Computed values

We ran GGA-PBEsol on CdZn3Te4 (space group #121) and found that its Hill-averaged shear modulus GH is 20.93 GPa, its E_VRH is 54.82 GPa, its c11 is 65.84 GPa, its c12 is 39.17 GPa and its c13 is 39.03 GPa.

When TiMoReSe6 (space group #8) (-3.6% biaxial strain in the (010) plane) is calculated with rev-vdW-DF2, the calculated bandgap energy is 0.00 eV.

When In2Al2NAs3 (space group #25) is calculated with mBEEF, the D(E) averaged from about 0.2 eV below to about 0.2 eV above EF is 0.021 states/eV per atom.

We ran HSE on Ga4Al3P2As5 (space group #44) and found that its calculated Eg (direct) is 2.082 eV.

We ran HISS on TiTaCu5Pt (space group #25) (-3.6% biaxial strain in the (001) plane, other dimensions held) and found that its D(E) averaged from about 0.2 eV below to about 0.2 eV above EF is 0.442 states/eV per atom.

We ran r²SCAN on Zr3Ni4Ge4 (space group Immm) (+1.2% biaxial strain in the (001) plane) and found that its D(E) averaged from about 0.4 eV below to about 0.4 eV above EF is 0.405 states/eV per atom, its strain energy Es is 4.111 meV per atom and its ⟨σ∥⟩ (tension positive) is 3.838 GPa.

When Sc2FeAlC (space group P4/mmm) is calculated with MACE-MPA-0 (machine-learned potential), the formation energy per atom is -0.47 eV/atom.

When Bi2Si3S9 (space group #176) is calculated with rev-vdW-DF2, the atomic volume is 26.0 Å^3/atom.